Calculated properties

GeS, isolated sheet, +1.5% uniaxial strain along the shortest lattice vector / HSE06@PBE / ionization energy: 5.44 eV
AsSbSe2Te, isolated sheet / optB86b-vdW (remark: doubtful) / ionization energy: 5.65 eV
ZrPtS2Se2, isolated sheet / PBEsol (remark: doubtful) / ionization energy: 5.82 eV
InSbTe2Se, isolated sheet, using the BiSbTe2Se cell parameters / HSE06 (remark: doubtful) / ionization energy: 5.82 eV